First-principles data

Crystal; Symmetry; Case; Method; Work function [eV]
VTaC2; R-3m; (11-20) surface, 7.7 Å film; PBEsol; 4.15